Simulation summary

vdW-DF2 gives an indium dopant on a cadmium site (In_Cd) in Yb2CdS4 in I4_1/amd (1 in 4) a density of states within about 0.4 eV of the Fermi energy of 0.079 states/eV per atom.
DFT-PBEsol predicts that Ti4Pd3Pt in Fmm2 has a density of states within about 0.4 eV of the Fermi energy of 1.128 states/eV per atom and a TiPt–TiPd mixing energy (Pmma endmembers as reference) of -7.534 meV/atom.